Computed values

compound & space group & method & remark & result & measured \\
\hline
Pd1 S1 Se1 & P2$_1$2$_1$2$_1$ & r²SCAN & - & density 5.57 g/cm³; energy above competing phases 9 meV/atom; cohesive energy 3.51 eV/atom & - \\
Na2 O2 & Immm & r²SCAN & - & bulk modulus 52 GPa & - \\
(105) Li3 Pd1 Sr1 surface & I4mm & r²SCAN & - & surface energy 0.5 J/m² & - \\
Fe1 Zr3 & Cmcm & PBEsol & - & energy of formation -0.1 eV per atom & - \\
Bi1 Mg1 O3 & R3 & AFQMC on cohesion (against r2SCAN) & - & correction by AFQMC to the cohesive energy -0.02 eV per atom & - \\
Hg4CdTe5 & P3m1 & r2SCAN+rVV10 & - & bulk modulus 43 GPa & - \\
Al2 Mg1 O4 & Cmcm & r²SCAN & - & shear modulus 134 GPa; Young's modulus 334 GPa & Al2 Mg1 O4 (Fd-3m): shear modulus 112 GPa (ceramic, 298 K, extrapolated to zero porosity); Al2 Mg1 O4 (spinel, Fd-3m): Young's modulus 275 GPa (ceramic, 298 K, grain size 50-200 um) \\
C4 N4 Te1 & P2$_1$2$_1$2$_1$ & diffusion Monte Carlo on cohesion (with LDA's fixed nodes) & - & cohesive energy by diffusion Monte Carlo 5.19 eV per atom & - \\
Er1 Ni1 Si1 & Pnma & r²SCAN & - & shear modulus 71 GPa; Young's modulus 178 GPa & - \\
V3BO6 & Pnma & r2SCAN+U+rVV10 & the magnetic order is undecided & net moment 0.6 μB per atom & - \\
Sc1 Sr1 Te4 Y1 & P2/m & HSE06 & - & calculated least direct gap 1.08 eV & - \\
SeS7 & P-1 & derived from diffusion Monte Carlo on cohesion (with LDA's fixed nodes) and from the RPA on formation and cohesion (on r2SCAN's orbitals) & - & shortfall of the RPA's cohesive energy 0.16 eV per atom & - \\